{"formula": "BiO4Sb", "sg": "I4_1/amd", "xc": "LAK", "heat of formation [eV per atom]": -1.44}
{"formula": "Ta2SiGe3", "sg": "C2", "xc": "PBEsol", "atomic volume [Å^3/atom]": 15.6}
{"formula": "AsNdSc", "sg": "I4/mmm", "xc": "PBEsol", "near-Fermi-level density of states (DOS, window half-width ≈ 0.2 eV) [states/eV per atom]": 2.238, "spin polarization near the Fermi level [%]": 74.25, "largest local spin magnetic moment μ_spin [μ_B]": 3.578}
{"formula": "NiTa3W2", "sg": "P4/mmm", "case": "shear strain of +6.75% between the [001] and [100] directions", "xc": "LDA", "calculated Eg [eV]": 0.00}
{"formula": "LaYMgAl", "sg": "P4mm", "xc": "HSE06", "remark": "doubtful: it includes the strain energy of another functional's geometry", "heat of formation [eV per atom]": -0.34}
{"formula": "Ba2CuFeO3S", "sg": "P4/nmm", "case": "biaxially strained by -3.6% in the (100) plane, cell otherwise fixed", "xc": "PBEsol", "reflectance at 589 nm [%]": 23.34, "589 nm refractive index": 2.835, "absorption index k at 589 nm": 0.294, "193 nm refractive index": 2.049, "absorption index k at 193 nm": 1.111}
{"formula": "Al3In2N8Y3", "sg": "P2/m", "xc": "r2SCAN", "me* [m₀]": 0.78}
{"formula": "CdHg3Zn4S8", "sg": "P3m1", "xc": "HSE06", "calculated Eg [eV]": 1.30}
{"formula": "Co6Ge6U", "sg": "P6/mmm", "xc": "rVV10", "calculated Eg [eV]": 0.00}
{"formula": "Xe", "sg": "P6_3/mmc", "case": "P = 4 GPa", "xc": "DD-r²SCANH", "calculated Eg [eV]": 9.35, "measured": "Xe (solid) at ambient pressure: band gap = 9.3 eV (direct)"}
{"formula": "W8SiC3", "sg": "R-3m", "xc": "SevenNet-l3i5 (machine-learned potential)", "minimum optical phonon frequency ω_min at the Γ point (imaginary modes negative) [cm⁻¹]": 72.76}
{"formula": "MnFeSn", "sg": "Pnma", "case": "-1.2% biaxial strain in the (001) plane", "xc": "r2SCAN", "near-Fermi-level density of states (DOS, window half-width ≈ 0.4 eV) [states/eV per atom]": 0.551, "spin polarization near the Fermi level [%]": -28.57, "largest local spin magnetic moment μ_spin [μ_B]": 3.300}